cubic VFeRuAl in F-43m was studied in r²SCAN, where its magnetic moment equals 0.00 μB/atom.